First-principles data

Ba2SnPbO6 in Fm-3m, #225 by PBE (remark: doubtful) → wavenumber of the lowest-lying optical phonon at the Brillouin zone centre (negative if imaginary) -133.4 cm^-1
1T-TiSe2, -1.6% biaxial strain in the (0001) plane by r²SCAN+rVV10 → wavenumber of the lowest-lying optical phonon at the Brillouin zone centre (negative if imaginary) 144.0 cm^-1
L12 Fe3Ga in Pm-3m, #221, -2.4% uniaxial strain along [001], other dimensions held by PET-OMat-S (machine-learned potential) → wavenumber of the lowest-lying optical phonon at the Brillouin zone centre (negative if imaginary) 187.6 cm^-1
Na3OCl in Pm-3m, #221, +2% biaxial strain in the (111) plane by PBEsol → wavenumber of the lowest-lying optical phonon at the Brillouin zone centre (negative if imaginary) 58.96 cm^-1, average electronic part of the relative permittivity 2.937, direction-averaged n(0) 1.714
Ge2Al2O5 in P-3m1, #164 by rVV10 → wavenumber of the lowest-lying optical phonon at the Brillouin zone centre (negative if imaginary) -151.1 cm^-1
PbSi5N8 in Pm, #6 by GFN1-xTB (tight binding) → wavenumber of the lowest-lying optical phonon at the Brillouin zone centre (negative if imaginary) 70.24 cm^-1
Tl3ClBr2 in P-6m2 by PBEsol → wavenumber of the lowest-lying optical phonon at the Brillouin zone centre (negative if imaginary) 26.06 cm^-1
InGaO3 II by PBEsol → wavenumber of the lowest-lying optical phonon at the Brillouin zone centre (negative if imaginary) 82.20 cm^-1, average electronic part of the relative permittivity 4.545, direction-averaged n(0) 2.132
TaV3O8 in Amm2, #38 by MACE-MPA-0 (machine-learned potential) → wavenumber of the lowest-lying optical phonon at the Brillouin zone centre (negative if imaginary) 108.3 cm^-1
Al8P3NAs4 in R3m by PBEsol → wavenumber of the lowest-lying optical phonon at the Brillouin zone centre (negative if imaginary) 66.60 cm^-1
CoNiSi in F-43m, #216 by PET-OMat-S (machine-learned potential) → wavenumber of the lowest-lying optical phonon at the Brillouin zone centre (negative if imaginary) 232.9 cm^-1
TaHf2C3 in P-3m1, #164 by PBEsol → wavenumber of the lowest-lying optical phonon at the Brillouin zone centre (negative if imaginary) 107.1 cm^-1
B2NAs in P-6m2, #187, on the lattice of B2NP by rev-vdW-DF2 → wavenumber of the lowest-lying optical phonon at the Brillouin zone centre (negative if imaginary) -414.4 cm^-1
In2Al3P2As3 in R3m, #160, at 2 GPa by r2SCAN → wavenumber of the lowest-lying optical phonon at the Brillouin zone centre (negative if imaginary) 40.80 cm^-1
WMoS3Te in P3m1, +1.5% biaxial strain in the (0001) plane by PBE+D3(BJ) → wavenumber of the lowest-lying optical phonon at the Brillouin zone centre (negative if imaginary) 31.99 cm^-1
ordered GaP0.6Sb0.4 in R3m, #160 by PET-MAD-S 1.6+D3(BJ) (machine-learned potential) → wavenumber of the lowest-lying optical phonon at the Brillouin zone centre (negative if imaginary) 39.48 cm^-1
Cs2HgF4 in I4/mmm, #139, +1.5% biaxial strain in the (001) plane by LDA → wavenumber of the lowest-lying optical phonon at the Brillouin zone centre (negative if imaginary) 37.42 cm^-1, average electronic part of the relative permittivity 2.858
MnCo7 in P4/mmm by MEAM (force field) → wavenumber of the lowest-lying optical phonon at the Brillouin zone centre (negative if imaginary) 73.21 cm^-1
InN, +1.5% uniaxial strain along [1-100], other dimensions held by PBEsol → wavenumber of the lowest-lying optical phonon at the Brillouin zone centre (negative if imaginary) 84.75 cm^-1
AlBN2 in P3m1, at 4 GPa by PBEsol → wavenumber of the lowest-lying optical phonon at the Brillouin zone centre (negative if imaginary) 301.0 cm^-1, average electronic part of the relative permittivity 4.920
ordered InAs0.5P0.5 in P-4m2, #115, +1% uniaxial strain along [001] by PBE → wavenumber of the lowest-lying optical phonon at the Brillouin zone centre (negative if imaginary) 58.30 cm^-1
CdHgZn2Se4 in P3m1 by Stillinger-Weber (force field) → wavenumber of the lowest-lying optical phonon at the Brillouin zone centre (negative if imaginary) 41.20 cm^-1
GeBiSbS4 in I-4m2, #119 by PBE → wavenumber of the lowest-lying optical phonon at the Brillouin zone centre (negative if imaginary) -160.7 cm^-1
sphalerite (ZnS), -1% biaxial strain in the (001) plane by LDA → wavenumber of the lowest-lying optical phonon at the Brillouin zone centre (negative if imaginary) 294.8 cm^-1, average electronic part of the relative permittivity 6.123, direction-averaged n(0) 2.474, signed birefringence (n_ε − n_ω) 0.018 [measured: unstrained ZnS (wurtzite, P63mc): size of the birefringence 0.004 (single crystal, at 1400 nm); unstrained ZnS (zincblende, F-43m): electronic permittivity 5, refractive index 2.25 (at 10600 nm)]